DFT results

r2SCAN + spin-orbit coupling gives monoclinic Cs₂F₄O₂Te (#12) a valence-band spin splitting of 0.00 meV, a linear-in-k valence-band spin-splitting parameter of 0.00 eV Å, a conduction-electron spin splitting of 0.00 meV and a conduction band spin splitting parameter α_c of 0.00 eV Å.
r²SCAN predicts that La5Mn2B6 (R-3m) has an intraband plasma frequency of 1.70 eV, an rms band velocity at the Fermi level of 1.82 ×10⁵ m/s, a ρλ of 33.7 ×10⁻¹⁶ Ω m², an ω_p,min of 1.46 eV, a maximum Drude plasma frequency of 1.81 eV and a resistivity × MFP along the best axis of 31.0 ×10⁻¹⁶ Ω m².
r2SCAN+rVV10 predicts that monoclinic PSbSe₂Y₄ (#10) has a stiffness matrix element C46 of 23.1 GPa.
HSE gives monoclinic Cs₂F₆Rb₃Tl (#12) a calculated smallest valence-to-conduction band separation at the same k-point of 5.59 eV, a calculated E_g^SOC of 5.29 eV and a calculated lowest direct bandgap including spin-orbit interaction of 5.29 eV.
r²SCAN gives monoclinic Au₃MnZn (#11) a volume per atom of 16.4 Å^3/atom.
r2SCAN + spin-orbit coupling gives CsY(SeO3)2 (Pa-3) a valence-band spin splitting of 0.00 meV, a linear-in-k valence-band spin-splitting parameter of 0.00 eV Å, a spin-orbit split-off energy of the conduction band of 0.091 eV, a conduction-electron spin splitting of 0.00 meV and a conduction band spin splitting parameter α_c of 0.00 eV Å.
r2SCAN+rVV10 gives tetragonal Bi₅La₈Sb (#82) a V_zz(Sb) of 8.17 ×10²¹ V/m², an electric field gradient asymmetry η at the antimony nucleus of 0.00, a Sb quadrupolar coupling constant C_Q (absolute value) of 107 MHz and a highest pure quadrupole resonance frequency of antimony of 32.2 MHz.
r²SCAN gives monoclinic Pt₈RhV₂ (#12) a net magnetization of 0.15 μ_B/atom.
r²SCAN gives tetragonal Al₂La₂Y (#127) an average interband dielectric loss factor ε″ over the 800–2500 nm band of 40.
r²SCAN gives Na2LiCuO2 (P42/mnm) an energy separation between the two highest valence bands of 0.00 eV.
Experiment gives HfSi (FeB type, Pnma) a density of 10.27 g/cm³. r²SCAN gives orthorhombic HfSi (hafnium monosilicide) (#63) an elastic shear modulus of 102 GPa, a Young's modulus of elasticity of 253 GPa, a Poisson ratio (ν) of 0.24, a volumetric mass density of 10.2 g/cm3, a bulk modulus under hydrostatic loading of 161 GPa and a universal elastic anisotropy (A_U) of 0.63.
r²SCAN gives VFeB4 (P6/mmm) a V_zz(B) of 0.67 ×10²¹ V/m², an electric field gradient asymmetry η at the boron nucleus of 0.13, a B quadrupolar coupling constant C_Q (absolute value) of 0.654 MHz and a highest pure quadrupole resonance frequency of boron of 0.328 MHz.